DFT results

## EuZn2P2 (P-3m1, No. 164)
DFT-HSE06 results
calculated direct band gap: 1.40 eV